W4NbMoGe4Si8 [Amm2]
functional: WC
remark: doubtful: it includes the strain energy of another functional's geometry
energy of mixing from W2MoGe2Si4 and W2NbGe2Si4 in the Fmm2 structure: 0.880 meV/atom